Pr5GeSi2 (space group I4/mcm) by Meep, on r²SCAN -> polarization extinction ratio (PER) of the wire grid at 365 nm 27.4 dB, TM transmittance of the wire-grid polarizer at 365 nm 65 %
Ca3YZn4 (space group P4/mmm), compare: mixture by RPBE against the same mixture relaxed again -> E_RPBE(compound) − E_RPBE(competing-phase mixture) 13 meV atom⁻¹
Zr6NiBi2 (space group P-62m) by the bands' velocities (r²SCAN, with PBEsol's spin-orbit correction) -> bare plasma frequency from the r2SCAN functional, after any correction for spin-orbit effects 3.02 eV
ErLuIn (space group P63/mmc) by r²SCAN (remark: 4f moments left out; the magnetic order is undecided) -> net magnetic moment μ 0.14 μB per atom
Sc3PdGa3 (space group C2/m) by r²SCAN -> calculated electronic band gap 0.00 eV
Cu2MgSiSeS3 (space group Cm), temperature: 300 by Boltzmann equation in the hybrid HSE06 -> average lattice thermal conductivity at 300 K from the Boltzmann transport equation (HSE06) 4.92 W/(m K), lattice thermal conductivity along the least conductive direction at 300 K (BTE, HSE06) 4.45 W/(m K), lattice thermal conductivity anisotropy ratio κ_max/κ_min at 300 K (BTE, HSE06) 1.17, mean ratio of phonon linewidth to phonon frequency at 300 K from the Boltzmann equation with HSE06 force constants 2.90 %, off-diagonal share of the lattice thermal conductivity at 300 K in an HSE06 BTE calculation 2.80 %
Ga4GeSb2Te (space group I-42m), temperature: 300 by Boltzmann equation in the hybrid HSE06 -> average lattice thermal conductivity at 300 K from the Boltzmann transport equation (HSE06) 13.02 W/(m K), lattice thermal conductivity along the least conductive direction at 300 K (BTE, HSE06) 12.07 W/(m K), lattice thermal conductivity anisotropy ratio κ_max/κ_min at 300 K (BTE, HSE06) 1.12, mean ratio of phonon linewidth to phonon frequency at 300 K from the Boltzmann equation with HSE06 force constants 0.73 %, off-diagonal share of the lattice thermal conductivity at 300 K in an HSE06 BTE calculation 0.69 %
Zr6Tc5Au (space group Immm) by the Boltzmann equation for a metal (on r²SCAN's electron-phonon coupling, with PBEsol's spin-orbit correction) -> conduction-electron mean free path at 300 K calculated with r2SCAN plus any correction for spin-orbit interaction 11.2 nm, phonon-limited electrical resistivity at 300 K (r2SCAN, including any spin-orbit correction) 16.02 micro-ohm cm, r2SCAN resistivity of a square wire of width 8 nm at 300 K, including any spin-orbit correction 24.1 micro-ohm cm, electron Drude lifetime τ_D at T = 300 K from r2SCAN, with spin–orbit correction if any 17.4 fs, ρ_max/ρ_min over crystal directions 1.83, e-ph-limited resistivity at 300 K, minimised over current direction 12.08 micro-ohm cm
Rb2TeSe4 (space group C2/m) by r²SCAN+rVV10 -> ΔH_f -0.75 eV atom⁻¹
Mg6Pt (1 1 1) (space group Cmcm) by r²SCAN -> E_surf 0.90 J/m2
BaMgScF7 (space group P21/c) by r²SCAN+U -> ρ 4.17 g/cm3, energy above the lowest-energy combination of other phases 18 meV atom⁻¹
Ca2PF (space group Pmmn) by HSE -> calculated minimum direct energy gap 1.90 eV
Sr2Mn2O5 (space group Pbam), start: r²SCAN by spin-polarised G0W0@r²SCAN -> energy separation from the CBM up to the lowest empty d state in one-shot GW on r2SCAN 0.00 eV
ordered Hg0.75Cd0.25Te (space group P-43m) by r²SCAN+rVV10 -> ΔH_f -0.25 eV atom⁻¹
PbHgSe (space group Cmme) by DFT-LDA -> shear modulus 17 GPa, tensile modulus 45 GPa
LiCu6 (space group R-3) by r²SCAN -> r2SCAN electron-phonon resistivity at 300 K in the lowest-resistivity direction, including any SOC correction 3.03 micro-ohm cm